Calculations on Mn substituting for Ti in TiZnIn2 (P4/mmm) (12.5% Mn) with r2SCAN (remark: doubtful) yield a total spin moment m_s of the cell of 4.373 μ_B. With HSE06, we obtain for a neutral v_O center (site 1 of 3) in FeTeO₃F (P2₁/c, monoclinic) (48-atom simulation cell, with respect to the elemental phases) (remark: not the ground state; doubtful: it includes the strain energy of another functional's geometry) an E_f of 3.2 eV. Calculations on a (10-11) film of La3Y2 (about 9 Å thick ({733} on the underlying cubic axes)) with r2SCAN yield a calculated band gap of 0.0 eV. Calculations on a (100) slab of CaFeC (approximately 12 Å thick, indexed in the ordered unit cell, with Sr on the outermost Ca sites) with v2-sregTM yield a vacuum work function of 3.0 eV.